Relaxed structures from a DFT study of SiH3 adsorbed on Si-terminated NbSi2(10-12) precovered with 7.8 CH3 per nm²

They can include metastable forms and reference structures, such as a clean host or a free molecule. Learned potentials proposed many of the starting structures, and made any amorphous part.

A slab (C12H39Nb27Si61), relaxed in rev-vdW-DF2 with the first 45 atoms held:
139
Lattice="14.3393 0 0 -4.658 10.7008 0 0 0 25" pbc="T T F"
Si 10.837 1.617 6
Si 6.56 2.243 6.037
Si -0.275 5.184 6
Si 9.787 5.81 6.037
Si 2.952 8.751 6
Si -1.325 9.377 6.037
Si 13.782 0.504 6.487
Si 2.67 4.071 6.487
Si 5.897 7.638 6.487
Nb 8.364 0.541 6.881
Si 4.105 1.081 6.863
Nb 11.592 4.108 6.881
Si 7.332 4.648 6.863
Nb 0.479 7.674 6.881
Si 10.559 8.215 6.863
Nb 0.284 2.986 7.313
Nb 3.511 6.553 7.313
Nb 6.738 10.12 7.313
Nb 1.702 0.082 7.744
Nb 4.929 3.648 7.744
Nb 8.156 7.215 7.744
Si 9.119 3.031 7.763
Si -1.993 6.598 7.763
Si 1.234 10.165 7.763
Si 12.238 1.901 8.138
Si 1.126 5.468 8.138
Si 4.353 9.035 8.138
Si 6.803 2.023 8.588
Si 2.526 2.649 8.626
Si 10.03 5.59 8.588
Si 5.753 6.216 8.626
Si -1.082 9.157 8.588
Si 8.981 9.783 8.626
Si 9.748 0.911 9.076
Si -1.364 4.478 9.076
Si 1.863 8.045 9.076
Nb 4.331 0.947 9.47
Si 0.071 1.487 9.451
Nb 7.558 4.514 9.47
Si 3.298 5.054 9.451
Nb 10.785 8.081 9.47
Si 6.525 8.621 9.451
Nb 10.589 3.393 9.901
Nb -0.523 6.96 9.901
Nb 2.704 10.526 9.901
Nb 12.014 0.497 10.299
Si 5.075 3.457 10.329
Si 8.313 6.995 10.314
Nb 4.138 7.643 10.305
Si -2.79 10.566 10.321
Nb 0.892 4.082 10.391
Si 8.21 2.304 10.691
Si 11.437 5.856 10.668
Si 0.339 9.404 10.715
Si 1.745 6.673 11.121
Si 4.963 10.195 11.125
Si 2.663 2.437 11.253
Si 12.847 3.072 11.268
Si 6.007 6.024 11.265
Si 9.175 9.567 11.252
Si 5.713 1.333 11.72
Si 8.897 4.907 11.803
Si -2.111 8.465 11.826
Nb 0.264 1.323 11.975
Nb 6.765 8.527 11.976
Si 10.36 1.889 12.14
Nb 3.586 5.006 12.054
Si -0.764 5.498 12.11
Si 2.551 8.995 12.148
Nb 9.874 7.327 12.326
Nb 3.361 0.191 12.391
Nb 6.534 3.763 12.443
Nb 7.98 0.8 12.752
Nb 11.156 4.439 12.776
Si 12.066 0.318 12.929
Si 4.472 7.63 12.872
Nb 0.206 7.935 12.939
Si 4.121 2.65 13.12
Si -3.656 9.856 13.155
Si 1.288 5.032 13.284
Si 7.578 6.373 13.325
Si 1.05 10.331 13.505
Si 8.857 3.099 13.64
Si -2.183 6.677 13.668
Si 5.254 9.963 13.771
Si 2.502 7.041 14.011
Si 13.576 1.638 14.324
H -1.509 4.021 14.257
H 6.276 3.996 14.342
Si 4.898 4.907 14.318
H 9.702 7.767 14.432
H 3.102 0.622 14.517
H 11.402 2.857 14.474
C 3.395 1.717 14.637
C 9.954 8.856 14.611
H 7.673 0.838 14.845
C 12.434 3.118 14.778
H 2.458 2.207 14.931
H 5.416 6.184 14.926
H 8.997 9.299 14.917
C 6.617 0.426 14.995
H 0.721 3.329 15.06
C 1.004 4.39 15.07
C 7.848 6.27 15.241
C -0.011 8.24 15.27
H 6.068 1.274 15.424
H 8.919 6.123 15.438
H 4.092 1.709 15.485
C 9.159 3.239 15.542
H 4.335 4.227 15.549
H -3.7 8.818 15.469
H -0.941 8.799 15.459
H 1.954 4.473 15.617
H 0.235 4.96 15.608
C -2.41 6.419 15.571
H 7.56 7.236 15.684
C 5.52 9.716 15.656
H 12.398 3.377 15.848
H 7.295 5.474 15.75
H 10.964 5.928 15.763
H -0.079 7.278 15.796
H 0.792 8.797 15.769
H 2.116 10.362 15.771
H 9.695 2.333 15.867
H 9.728 4.114 15.883
C 2.842 7.074 15.889
H 6.061 8.786 15.884
H 8.177 3.254 16.04
H -1.617 5.767 15.96
H 6.106 10.567 16.041
H 0.526 0.324 16.103
C -0.382 0.939 16.068
H -2.377 7.351 16.149
H 3.75 6.532 16.182
H 2.982 8.128 16.177
H 4.56 9.7 16.194
H 13.124 0.356 16.492
H 1.987 6.684 16.456
H -0.224 1.806 16.73

A slab (C12H39Nb27Si61), relaxed in rev-vdW-DF2 with the first 45 atoms held:
139
Lattice="14.3393 0 0 -4.658 10.7008 0 0 0 25" pbc="T T F"
Si 10.837 1.617 6
Si 6.56 2.243 6.037
Si -0.275 5.184 6
Si 9.787 5.81 6.037
Si 2.952 8.751 6
Si -1.325 9.377 6.037
Si 13.782 0.504 6.487
Si 2.67 4.071 6.487
Si 5.897 7.638 6.487
Nb 8.364 0.541 6.881
Si 4.105 1.081 6.863
Nb 11.592 4.108 6.881
Si 7.332 4.648 6.863
Nb 0.479 7.674 6.881
Si 10.559 8.215 6.863
Nb 0.284 2.986 7.313
Nb 3.511 6.553 7.313
Nb 6.738 10.12 7.313
Nb 1.702 0.082 7.744
Nb 4.929 3.648 7.744
Nb 8.156 7.215 7.744
Si 9.119 3.031 7.763
Si -1.993 6.598 7.763
Si 1.234 10.165 7.763
Si 12.238 1.901 8.138
Si 1.126 5.468 8.138
Si 4.353 9.035 8.138
Si 6.803 2.023 8.588
Si 2.526 2.649 8.626
Si 10.03 5.59 8.588
Si 5.753 6.216 8.626
Si -1.082 9.157 8.588
Si 8.981 9.783 8.626
Si 9.748 0.911 9.076
Si -1.364 4.478 9.076
Si 1.863 8.045 9.076
Nb 4.331 0.947 9.47
Si 0.071 1.487 9.451
Nb 7.558 4.514 9.47
Si 3.298 5.054 9.451
Nb 10.785 8.081 9.47
Si 6.525 8.621 9.451
Nb 10.589 3.393 9.901
Nb -0.523 6.96 9.901
Nb 2.704 10.526 9.901
Nb 12.012 0.503 10.302
Si 5.077 3.454 10.335
Si 8.314 6.987 10.32
Nb 4.139 7.64 10.305
Si -2.794 10.573 10.324
Nb 0.885 4.074 10.388
Si 8.21 2.311 10.714
Si 11.415 5.829 10.689
Si 0.337 9.416 10.694
Si 1.757 6.644 11.081
Si 4.96 10.205 11.129
Si 9.166 9.568 11.25
Si 2.659 2.435 11.255
Si 12.833 3.068 11.291
Si 6.002 6.018 11.268
Si 5.709 1.327 11.733
Si -2.123 8.466 11.738
Si 8.904 4.904 11.867
Nb 0.264 1.316 11.973
Nb 6.749 8.524 11.972
Nb 3.574 5 12.055
Si -0.809 5.492 12.098
Si 2.533 8.998 12.086
Si 10.36 1.935 12.18
Nb 9.864 7.352 12.344
Nb 3.356 0.177 12.396
Nb 6.522 3.766 12.464
Nb 7.973 0.791 12.769
Nb 0.199 7.903 12.801
Si 12.053 0.308 12.921
Nb 11.176 4.448 12.886
Si 4.432 7.639 12.883
Si 4.117 2.638 13.119
Si 1.255 5.041 13.243
Si -3.651 9.845 13.159
Si 7.545 6.387 13.329
Si 1.047 10.275 13.511
Si 8.817 3.087 13.744
Si -2.222 6.719 13.723
Si 5.271 9.97 13.782
Si 2.433 7.079 13.991
Si 13.618 1.524 14.34
H -1.469 3.866 14.258
Si 4.837 4.897 14.338
H 6.234 4.018 14.364
H 9.53 7.79 14.376
H 3.071 0.617 14.507
H 11.427 2.732 14.493
C 3.396 1.703 14.635
C 9.877 8.85 14.587
C 12.465 2.978 14.794
H -0.199 8.287 14.832
H 7.683 0.734 14.872
H 2.474 2.212 14.947
H 8.936 9.343 14.867
C 6.623 0.328 15.018
H 0.722 3.324 14.994
C 0.933 4.402 15.027
H 10.505 4.899 15.046
H 5.284 6.183 14.983
C -1.138 7.689 15.024
C 11.26 5.695 15.215
C 7.702 6.312 15.261
H 6.074 1.164 15.472
H 4.105 1.674 15.472
H 4.266 4.188 15.549
H 0.101 4.91 15.535
H 8.761 6.295 15.546
H -1.797 8.45 15.468
H 10.513 8.748 15.478
H 1.85 4.542 15.616
C 8.917 3.083 15.675
H 7.216 5.45 15.728
H 10.697 6.497 15.714
H 7.258 7.228 15.678
C 5.584 9.716 15.661
H -0.847 6.972 15.804
H 6.571 9.27 15.849
H 2.122 10.241 15.77
H 12.436 3.241 15.862
H 12.011 5.307 15.914
C 2.632 7.117 15.893
H 9.728 2.409 15.998
H 0.571 0.222 16.134
C -0.324 0.854 16.092
H 7.968 2.689 16.07
H 9.086 4.064 16.138
H 4.822 9.063 16.111
H 2.862 8.155 16.178
H 5.541 10.693 16.169
H 3.437 6.478 16.285
H 1.686 6.835 16.378
H 13.173 0.307 16.546
H -0.136 1.741 16.721

A slab (C12H39Nb27Si61), relaxed in rev-vdW-DF2 with the first 45 atoms held:
139
Lattice="14.3393 0 0 -4.658 10.7008 0 0 0 25" pbc="T T F"
Si 10.837 1.617 6
Si 6.56 2.243 6.037
Si -0.275 5.184 6
Si 9.787 5.81 6.037
Si 2.952 8.751 6
Si -1.325 9.377 6.037
Si 13.782 0.504 6.487
Si 2.67 4.071 6.487
Si 5.897 7.638 6.487
Nb 8.364 0.541 6.881
Si 4.105 1.081 6.863
Nb 11.592 4.108 6.881
Si 7.332 4.648 6.863
Nb 0.479 7.674 6.881
Si 10.559 8.215 6.863
Nb 0.284 2.986 7.313
Nb 3.511 6.553 7.313
Nb 6.738 10.12 7.313
Nb 1.702 0.082 7.744
Nb 4.929 3.648 7.744
Nb 8.156 7.215 7.744
Si 9.119 3.031 7.763
Si -1.993 6.598 7.763
Si 1.234 10.165 7.763
Si 12.238 1.901 8.138
Si 1.126 5.468 8.138
Si 4.353 9.035 8.138
Si 6.803 2.023 8.588
Si 2.526 2.649 8.626
Si 10.03 5.59 8.588
Si 5.753 6.216 8.626
Si -1.082 9.157 8.588
Si 8.981 9.783 8.626
Si 9.748 0.911 9.076
Si -1.364 4.478 9.076
Si 1.863 8.045 9.076
Nb 4.331 0.947 9.47
Si 0.071 1.487 9.451
Nb 7.558 4.514 9.47
Si 3.298 5.054 9.451
Nb 10.785 8.081 9.47
Si 6.525 8.621 9.451
Nb 10.589 3.393 9.901
Nb -0.523 6.96 9.901
Nb 2.704 10.526 9.901
Nb 11.996 0.485 10.336
Si 5.084 3.442 10.319
Nb 0.894 4.039 10.326
Si 8.333 7.003 10.347
Nb 4.115 7.634 10.326
Si -2.797 10.543 10.317
Si 8.181 2.28 10.674
Si 11.458 5.857 10.697
Si 0.327 9.422 10.677
Si 1.729 6.643 11.147
Si 9.209 9.55 11.091
Si 12.869 3.095 11.198
Si 6.019 6.049 11.187
Si 2.711 2.398 11.289
Si 4.962 10.189 11.315
Si 5.687 1.354 11.703
Si 8.951 4.924 11.733
Si -2.166 8.425 11.718
Nb 0.289 1.304 12.029
Nb 6.823 8.511 12.015
Si 10.26 1.922 12.084
Nb 3.587 4.98 12.06
Si 2.488 9.045 12.073
Si -0.707 5.46 12.218
Nb 3.363 0.139 12.372
Nb 6.569 3.762 12.399
Nb 9.831 7.363 12.482
Nb 7.897 0.89 12.821
Nb 11.194 4.391 12.768
Nb 0.117 8.004 12.803
Si 1.269 4.088 12.877
Si 4.125 7.49 12.986
Si 12.337 1.824 13.174
Si 4.241 2.621 13.29
Si 7.513 6.327 13.269
Si -3.565 9.755 13.268
Si 8.84 3.223 13.64
Si 8.327 9.993 13.6
Si 1.076 10.292 13.599
Si -2.169 6.688 13.723
Si 1.919 6.296 13.774
H 0.629 1.777 14.121
Si 5.127 5.161 14.109
H 9.727 0.562 14.178
C 0.926 2.851 14.292
H 6.293 3.955 14.273
H 6.098 6.377 14.341
Si 5.551 8.789 14.352
H 9.604 7.156 14.637
H -1.515 10.69 14.587
H 3.575 10.307 14.732
C 8.676 6.521 14.802
C -2.483 10.155 14.807
C 4.682 10.434 14.815
C 12.016 2.671 14.882
H 1.85 2.782 14.879
H 0.143 3.282 14.927
H 11.759 3.772 14.861
H 0.145 8.235 14.981
C 0.768 9.175 15.149
C 4.26 2.27 15.199
H 9.05 5.593 15.244
H 5.168 1.67 15.379
H 11.159 2.175 15.356
H -2.182 9.258 15.362
H 1.629 0.137 15.476
C 8.394 10.241 15.526
H 3.397 1.695 15.556
H 12.869 2.613 15.57
C 8.82 3.239 15.586
H 4.755 5.051 15.559
C -1.984 6.521 15.644
H 8.126 7.106 15.553
H 1.694 8.835 15.634
C 2.037 6.002 15.678
H 13.817 0.28 15.803
H 4.335 3.18 15.808
H -1.214 5.756 15.841
H 9.517 0.044 15.858
H 7.905 3.763 15.897
H 2.33 4.968 15.913
H 0.164 9.75 15.869
H 7.431 10.593 15.924
H 8.742 2.203 15.951
H 8.642 9.289 16.021
H 9.685 3.711 16.073
H 11.41 6.182 16.098
H 2.785 6.671 16.129
C 5.729 8.104 16.139
H 1.066 6.211 16.151
H -1.672 7.443 16.158
H 6.14 7.095 16.253
H 4.719 8.101 16.582
H 6.34 8.799 16.735

A slab (C12H39Nb27Si61), relaxed in rev-vdW-DF2 with the first 45 atoms held:
139
Lattice="14.3393 0 0 -4.658 10.7008 0 0 0 25" pbc="T T F"
Si 10.837 1.617 6
Si 6.56 2.243 6.037
Si -0.275 5.184 6
Si 9.787 5.81 6.037
Si 2.952 8.751 6
Si -1.325 9.377 6.037
Si 13.782 0.504 6.487
Si 2.67 4.071 6.487
Si 5.897 7.638 6.487
Nb 8.364 0.541 6.881
Si 4.105 1.081 6.863
Nb 11.592 4.108 6.881
Si 7.332 4.648 6.863
Nb 0.479 7.674 6.881
Si 10.559 8.215 6.863
Nb 0.284 2.986 7.313
Nb 3.511 6.553 7.313
Nb 6.738 10.12 7.313
Nb 1.702 0.082 7.744
Nb 4.929 3.648 7.744
Nb 8.156 7.215 7.744
Si 9.119 3.031 7.763
Si -1.993 6.598 7.763
Si 1.234 10.165 7.763
Si 12.238 1.901 8.138
Si 1.126 5.468 8.138
Si 4.353 9.035 8.138
Si 6.803 2.023 8.588
Si 2.526 2.649 8.626
Si 10.03 5.59 8.588
Si 5.753 6.216 8.626
Si -1.082 9.157 8.588
Si 8.981 9.783 8.626
Si 9.748 0.911 9.076
Si -1.364 4.478 9.076
Si 1.863 8.045 9.076
Nb 4.331 0.947 9.47
Si 0.071 1.487 9.451
Nb 7.558 4.514 9.47
Si 3.298 5.054 9.451
Nb 10.785 8.081 9.47
Si 6.525 8.621 9.451
Nb 10.589 3.393 9.901
Nb -0.523 6.96 9.901
Nb 2.704 10.526 9.901
Nb 12.01 0.5 10.301
Si 5.06 3.434 10.338
Si 8.322 6.991 10.299
Nb 4.131 7.644 10.284
Si -2.804 10.589 10.329
Nb 0.906 4.074 10.415
Si 8.21 2.296 10.689
Si 11.422 5.839 10.688
Si 0.338 9.412 10.703
Si 1.751 6.654 11.095
Si 4.954 10.211 11.126
Si 5.949 5.994 11.216
Si 9.149 9.546 11.23
Si 2.727 2.482 11.344
Si 12.842 3.06 11.301
Si -2.107 8.431 11.738
Si 5.666 1.367 11.788
Si 8.936 4.898 11.789
Nb 0.27 1.281 12.037
Nb 3.548 4.997 11.984
Nb 6.729 8.527 11.969
Si 10.366 1.926 12.147
Si -0.815 5.506 12.111
Si 2.543 8.991 12.128
Nb 3.319 0.185 12.446
Nb 6.617 3.788 12.364
Nb 9.832 7.32 12.357
Nb 7.952 0.799 12.764
Si 4.451 7.54 12.84
Nb 0.21 7.902 12.813
Si 12.01 0.278 12.902
Nb 11.169 4.465 12.873
Si 7.432 6.334 13.141
Si -3.693 9.711 13.118
Si 1.241 5.054 13.292
Si 4.309 2.868 13.354
Si 0.994 10.288 13.533
Si 8.889 3.049 13.71
Si -2.26 6.734 13.747
Si 5.158 9.874 13.741
Si 2.468 7.021 13.999
Si 1.736 1.362 14.231
H -1.496 3.919 14.172
H 3.211 0.468 14.281
Si 13.379 1.511 14.406
H 9.424 7.729 14.413
H 2.22 2.75 14.524
H 11.34 2.87 14.517
H 6.439 4.353 14.552
C 9.79 8.796 14.575
C 6.785 5.415 14.692
C 12.401 3.084 14.763
H 8.848 9.318 14.793
H 7.611 0.749 14.902
H -0.188 8.209 14.859
H 10.382 4.95 14.968
C -1.209 7.751 15.03
C 6.648 0.163 15.06
C 0.758 4.596 15.113
H 5.901 5.941 15.085
H 0.344 3.591 15.214
C 11.123 5.744 15.203
C 4.531 2.796 15.285
H -1.805 8.622 15.34
H 5.599 2.786 15.549
H 0.033 5.319 15.515
H 7.563 5.359 15.467
H 10.416 8.743 15.477
H 1.53 0.778 15.604
C 5.474 9.607 15.617
H 2.309 9.965 15.609
H 6.052 0.801 15.721
C 8.94 3.006 15.652
H 4.1 3.724 15.692
H 1.667 4.631 15.729
H 10.513 6.535 15.661
H 4.043 1.943 15.777
H 12.427 3.402 15.815
H 6.089 8.714 15.807
C 2.847 6.949 15.874
H -1.044 7.098 15.899
H 9.649 2.217 15.953
H 7.949 2.721 16.035
H 11.818 5.348 15.956
H 6.007 10.486 16.007
H 3.469 6.075 16.124
C 13.388 0.839 16.198
H 9.241 3.936 16.157
H 3.404 7.846 16.178
H 4.533 9.522 16.179
H 9.189 10.563 16.372
H 1.922 6.899 16.467
H 12.35 0.818 16.565
H -0.403 1.576 16.807

A slab (C12H36Nb27Si60), relaxed in rev-vdW-DF2 with the first 45 atoms held:
135
Lattice="14.3393 0 0 -4.658 10.7008 0 0 0 25" pbc="T T F"
Si 10.837 1.617 6
Si 6.56 2.243 6.037
Si -0.275 5.184 6
Si 9.787 5.81 6.037
Si 2.952 8.751 6
Si -1.325 9.377 6.037
Si 13.782 0.504 6.487
Si 2.67 4.071 6.487
Si 5.897 7.638 6.487
Nb 8.364 0.541 6.881
Si 4.105 1.081 6.863
Nb 11.592 4.108 6.881
Si 7.332 4.648 6.863
Nb 0.479 7.674 6.881
Si 10.559 8.215 6.863
Nb 0.284 2.986 7.313
Nb 3.511 6.553 7.313
Nb 6.738 10.12 7.313
Nb 1.702 0.082 7.744
Nb 4.929 3.648 7.744
Nb 8.156 7.215 7.744
Si 9.119 3.031 7.763
Si -1.993 6.598 7.763
Si 1.234 10.165 7.763
Si 12.238 1.901 8.138
Si 1.126 5.468 8.138
Si 4.353 9.035 8.138
Si 6.803 2.023 8.588
Si 2.526 2.649 8.626
Si 10.03 5.59 8.588
Si 5.753 6.216 8.626
Si -1.082 9.157 8.588
Si 8.981 9.783 8.626
Si 9.748 0.911 9.076
Si -1.364 4.478 9.076
Si 1.863 8.045 9.076
Nb 4.331 0.947 9.47
Si 0.071 1.487 9.451
Nb 7.558 4.514 9.47
Si 3.298 5.054 9.451
Nb 10.785 8.081 9.47
Si 6.525 8.621 9.451
Nb 10.589 3.393 9.901
Nb -0.523 6.96 9.901
Nb 2.704 10.526 9.901
Nb 12.012 0.5 10.302
Si 5.068 3.436 10.334
Si 8.325 6.995 10.312
Nb 4.136 7.641 10.285
Si -2.786 10.573 10.336
Nb 0.899 4.074 10.396
Si 8.209 2.307 10.7
Si 11.414 5.843 10.697
Si 0.333 9.42 10.704
Si 1.753 6.654 11.092
Si 4.962 10.212 11.127
Si 5.958 5.992 11.234
Si 2.692 2.458 11.309
Si 12.84 3.07 11.295
Si 9.169 9.572 11.266
Si 5.686 1.359 11.759
Si 8.927 4.899 11.815
Si -2.134 8.468 11.766
Nb 0.277 1.324 11.974
Nb 3.55 5.003 11.984
Nb 6.735 8.525 11.974
Si -0.814 5.498 12.109
Si 2.547 8.986 12.112
Si 10.379 1.913 12.154
Nb 3.358 0.203 12.424
Nb 6.582 3.772 12.412
Nb 9.833 7.346 12.377
Nb 7.966 0.796 12.762
Si 4.449 7.563 12.847
Nb 0.204 7.907 12.815
Si 12.044 0.286 12.933
Nb 11.175 4.449 12.879
Si 4.174 2.783 13.212
Si 1.256 5.015 13.239
Si 7.423 6.329 13.174
Si -3.661 9.85 13.183
Si 1.049 10.276 13.514
Si 8.885 3.048 13.711
Si -2.264 6.706 13.756
Si 5.218 9.915 13.754
Si 2.453 7.006 13.98
Si 13.589 1.53 14.333
H -1.479 3.89 14.265
H 9.431 7.8 14.408
H 3.125 0.686 14.54
H 11.412 2.76 14.498
H 6.353 4.309 14.568
C 9.836 8.848 14.603
C 3.439 1.774 14.684
C 6.727 5.374 14.696
C 12.453 2.997 14.794
H 7.685 0.726 14.876
H -0.209 8.22 14.86
H 8.915 9.379 14.883
C 6.644 0.284 15.031
H 2.511 2.263 15.008
H 0.709 3.293 14.993
C 0.931 4.368 15.024
H 10.406 4.89 14.959
H 5.844 5.917 15.069
C -1.155 7.635 15.055
C 11.12 5.708 15.205
H 6.085 1.076 15.545
H 4.142 1.728 15.529
H 0.107 4.885 15.537
H 7.488 5.305 15.486
H -1.795 8.395 15.527
H 10.475 8.73 15.49
H 1.851 4.502 15.608
C 5.541 9.648 15.632
C 8.932 3.024 15.653
H 10.474 6.476 15.653
H 2.177 10.157 15.732
H -0.863 6.896 15.816
H 6.157 8.754 15.814
H 12.429 3.258 15.863
C 2.813 6.943 15.859
H 9.678 2.274 15.966
H 7.951 2.698 16.031
H 11.812 5.326 15.967
H 6.08 10.529 16.02
H 0.575 0.254 16.121
C -0.334 0.869 16.087
H 9.185 3.972 16.148
H 3.528 6.144 16.11
H 3.255 7.9 16.174
H 4.603 9.557 16.2
H 1.891 6.783 16.437
H 13.18 0.302 16.547
H -0.159 1.758 16.715
